DFT results

Formula; Symmetry; Method; Result
TaNi5Zn2; I4/mmm, #139; r²SCAN; "density 10.66 g cm⁻³; energy above the convex hull of competing phases -7 meV per atom; energy of cohesion 4.55 eV atom⁻¹; DOS at the Fermi level 0.32 per eV per atom"
Co2P2O7 (cobalt pyrophosphate); P21/c, #14; r²SCAN+U; "density 4.09 g cm⁻³; energy above the convex hull of competing phases -15 meV per atom"